Calculated properties

Compound	Theory	Remark	n-type SBH [eV]	p-type SBH [eV]
ScPd2Ga on ZnO(0001)	r2SCAN with HSE06 band edges	this method failed its lab check	-0.97	3.47
CaAu<sub>5</sub> on top of BAs(110)	r2SCAN with HSE06 band edges	this method failed its lab check	1.45	0.31